{"formula": "cadmium cobalt oxide CdCoO2", "sg": "P4/mmm", "xc": "WC", "remark": "doubtful: it includes the strain energy of another functional's geometry", "mixing enthalpy with respect to Fm-3m CdO and Fm-3m CoO [meV per atom]": 179.4}